SiF4 adsorbed on hydroxylated wurtzite ZnO(10-10), with 3.0 terminal OH, 3.0 bridging OH and 3.0 H2O per nm² (coverage 0.75 per nm², intact) was studied in HSE06-D3//r2SCAN+rVV10 (remark: not checked against measurements), where its ΔE_ads (negative means binding) equals -0.87 eV.
Within r2SCAN+rVV10 on r2SCAN geometries, an extra Ir atom in amorphous SiO2 (charge +3, Fermi level at mid-gap, mean over cells' lowest sites) (remark: not checked against measurements; a learned potential made the glass) is found to have a formation energy in the Ir-rich limit (bulk Ir reference) of 11.25 eV and a formation energy with μ_Ir set to the energy of an isolated Ir atom of 3.68 eV.
Within HSE06, oxygen interstitial in a-InGaZnO4 (mean over 3 sites with 2 Ga + 1 Zn around the defect's anion, Fermi level at the conduction band minimum, against ½O2) (remark: a learned potential made the glass; not checked against measurements, and a related check on crystals missed) is found to have an E^f (q = -2) of -0.95 eV.
Within r2SCAN, Pca2₁ Hf0.5Zr0.5O2 with 6.25% Ti on the cation sites (zero stress, one Hf15Zr15Ti2O64 SQS supercell, coherent switching, oxygen moving across the cation planes, Pbcm pathway) (remark: not checked against measurements) is found to have a switching barrier E_b of 148.5 meV per formula unit, an energy of the switched state referenced to the as-built state, dopants staying on the same sites of 0.5 meV per formula unit and a half the switched polarization along c of 70.5 μC/cm2.
Within rev-vdW-DF2, CH3OH* → CH3O* + H* on Mo(110) precovered with 7.1 F/nm² (in-plane cell area 1.12 nm²) (remark: not checked against measurements) is found to have a ΔE of reaction with adsorbates at infinite separation of -1.09 eV.
Within ωB97M-V/SMD//B3LYP-D4, the In-P hydrolysis step in acidic wet etching of InP (modeled by the InCl2(H2O)-PH2 cluster) with aqueous H3O⁺ (with 3 extra water molecules treated explicitly, 1 mol L⁻¹ etchant, via hydrolysis) (remark: this method missed its lab check; the metal has fewer neighbors than in many solids, so may react far more easily than its film; the metal may hold too few waters; ωB97M-V's barriers on metals are below measured ones) is found to have an effective activation Gibbs energy at 25 °C (maximum rise above the lowest preceding minimum, reactants included) of 78.7 kJ/mol and a log10 k (Eyring, per bond, k in s⁻¹, 25 °C, 1 M etchant) of -1.0.
Within DD-PBE0 on HSE06 geometries, substitutional Ti on the Hf site neighboring a vacancy on the O sublattice in monoclinic hafnium oxide (space group P2_1/c) (Q = 0, S = 1, O site, CN 3, avg. d(O–Hf) = 2.08 Å, ~C1) is found to have a net spin magnetization summed over all Hf sites of 0.36 electrons, a net spin magnetization summed over all O sites of 0.36 electrons and a net spin magnetization summed over all Ti sites of 1.28 electrons.
Within r2SCAN, monoclinic β-Ga2O3 (C2/m) with 8.33% of the Ga atoms replaced by B (3.2×10²¹ cm⁻³) (periodic array of neutral dopants, site beside 4 O, at the undoped r2SCAN lattice) (remark: not checked against measurements) is found to have an average linear lattice strain if the cell were allowed to relax of -0.492 %, a lattice strain along a if the cell were freed of 1.096 %, a lattice strain along b if the cell were freed of -2.058 %, a lattice strain normal to a and b if the cell were freed of -0.514 %, a linear lattice strain per unit dopant concentration of -1.55 Å3 and a computed ΔE_g from dopant-induced strain only of 0.097 eV.
Within transition-state theory on PBEsol, a single adsorbed Rh atom on Rh(111) surface-alloyed with Co to 25% of the top layer (remark: not checked against measurements; the program warned about an electronic state; the added element's arrangement is assumed) is found to have a hopping rate per path in the easiest direction at 25 °C of 38000 s⁻¹, a hopping rate per path in the easiest direction at 100 °C of 1.4e+06 s⁻¹, a hopping rate per path in the easiest direction at 250 °C of 8.5e+07 s⁻¹ and a hopping rate per path in the easiest direction at 400 °C of 8.2e+08 s⁻¹.
YH2(OH) → YH2 + OH (gas phase) was studied in B2GP-PLYP-D3(BJ)//ωB97X-D3(BJ) (remark: not checked against measurements), where its bond strength (BDE, 0 K) equals 5.63 eV.
Yb_Li at the 180° (11-20) DW in R3c-LiNbO3 (on the Y wall with the defect in charge state +2 at (0.25, 0.25, 0.25) of the paraelectric parent's rhombohedral cell, one defect every 82 Å² of wall) was studied in r2SCAN+rVV10 (remark: not checked against measurements; uncorrected for its images' field, which can attract the wall), where its E_bind (defect–wall, positive when attractive) equals 0.026 eV and its energy difference between the two domains (absolute value) equals 0.000 eV.
the reaction Ru(C2H5)Cp(CO)2* → RuCp(CO)2* + C2H5* on Ru(0001) was studied in r2SCAN+rVV10//rev-vdW-DF2 (remark: the same calculation in rev-vdW-DF2 missed its lab check), where its intrinsic activation energy of the surface step, from the adsorbed reactant equals 0.40 eV and its E_TS − E(gas-phase reactant) equals -2.91 eV.
P substituting for Al at the Σ5 (310)[001] symmetric tilt grain boundary in CsCl-type IrAl (one solute atom per 0.85 nm²) was studied in r2SCAN (remark: not checked against measurements), where its segregation energy at the most stable site, relative to a substitutional site in bulk IrAl (negative = favorable segregation) equals -2.30 eV.
Within PBE0-D3(BJ) on r2SCAN+rVV10 geometries, the reaction P-O + HF → P-F + H-O of one molecule with one P-O bond in amorphous Si28B6P4O75 (BPSG, 3 B : 2 P : 14 Si) (at one 1.56 Å bond of the attacked PO4 unit, selected for low transition-state energy, the leaving O bridging 1 P and 1 Si at an angle of 147°) (remark: not checked against measurements; the glass is a bond-switching model) is found to have an energy of the pre-reaction complex relative to the gas-phase molecule and the bare glass of -0.26 eV.
Within r2SCAN+rVV10, a single N2 molecule on pristine unsupported hexagonal BL SiO2 is found to have a ZPE correction (permeation TS minus free-gas reference) of 0.057 eV.
The reaction 1/2 Cl2(g) → Cl(surface) on initially clean W(110) after adsorption of 3.5 Cl atoms per nm² (surface area of 0.85 nm² per cell) was studied in RPBE//r2SCAN+rVV10 (remark: r2SCAN+rVV10 missed its lab check), where its average ΔE of reaction over the coverage range from zero to the present coverage equals -2.34 eV and its mean differential reaction energy over the coverage step from 1.2 per nm² to this coverage equals -2.34 eV.
MeSO3H adsorbed on amorphous Si3N4 with 4.3 NH2 and 4.3 NH per nm² (coverage 0.86 per nm², intact) was studied in rev-vdW-DF2//r2SCAN+rVV10 (remark: not checked against measurements; one small patch, and a learned potential made the glass; the surface is metastable, as it has a lower form; at best metastable, as a reacted form is lower in r2SCAN+rVV10), where its ΔE_ads (negative means binding) equals -0.58 eV.
Substitutional Mo on the W site in ditungsten carbide (space group P-31m) (rich conditions defined by equilibrium with the elemental solids or by vacancy formation energies falling to zero, other intermetallic or compound phases disregarded) was studied in PBEsol on r2SCAN geometries (remark: not checked against measurements), where its E_sol(Mo), W-rich, μ_Mo = E_bulk(Mo) equals -0.22 eV and its E_sol(Mo), C-rich, μ_Mo = E_bulk(Mo) equals -0.33 eV.
Within PBE0-D3(BJ)//ωB97X-D3(BJ), the gas-phase dissociation MoCpCl(CO)2 → MoCpCl(CO) + CO (remark: not checked against measurements; a ground state's spin is unsure) is found to have a bond strength (BDE, 0 K) of 1.63 eV.
Within HSE06 ΔSCF on r2SCAN geometries, the metal atom (of those within 4 Å) whose 1s level changes most at an O vacancy (charge +2) in non-crystalline In–Ga–Zn oxide with [In]:[Ga]:[Zn] = 1:2:1 (remark: not checked against measurements; a learned potential made the glass; some sites include a lasting rearrangement of the glass) is found to have a 1σ width of the Ga 2p core-level shift (CLS) distribution for the 7 sites where that species is Ga of 0.35 eV, a 1σ width of the In 3d core-level shift (CLS) distribution for the 4 sites where that species is In of 0.44 eV and a 1σ width of the Zn 2p core-level shift (CLS) distribution for the 5 sites where that species is Zn of 0.48 eV.
Within HSE06-D3(BJ)//r2SCAN+rVV10, the etch step (*Si)SiH3 + H(g) → *Si• + SiH4(g) (H• breaking the last Si-Si back bond; once the site has reacted with 2 H2) on Si(110), with one H on each top Si atom (1.25 nm² cell) (remark: its k-points omit Γ, so the gap may be too wide; may include the relief of strain in an etched pit) is found to have a computed electronic gap of the thin product slab (surface states included, no gas-phase products present) of 1.45 eV, a top of the slab's occupied states relative to vacuum at the end of the step, with any evolved gas removed of -5.11 eV and a position of the slab's lowest empty electronic level after the step and loss of any gaseous product (vacuum level set to zero) of -3.66 eV.
the gas-phase reaction Al(CH3CH(CH3)O)(CH3)2 + SiCl(OSiH3)3 → Al(CH3)2Cl + Si(OSiH3)3(OCH(CH3)2) (second reactant: a molecular model of a chloride; surface modeled: silica) was studied in r2SCAN-D4//ωB97X-D3(BJ) (remark: not checked against measurements), where its ΔH of reaction at 298 K equals -49.3 kJ/mol.
gaseous InMe(OH)⁻ (singlet, anion of: hydroxo(methyl)indium) was studied in ωB97X-D3(BJ), where its ZPE equals 1.243 eV, its lowest vibrational frequency in the harmonic approximation equals 50 1/cm and its highest vibrational frequency in the harmonic approximation equals 3861 1/cm.
gaseous AlMe2Cl (name: chlorodimethylaluminium (DMAC)) was studied in PBE0-D3(BJ)//ωB97X-D3(BJ) (remark: not checked against measurements), where its adiabatic electron affinity equals 0.40 eV and its vertical detachment energy (VDE) of the anion equals 1.32 eV.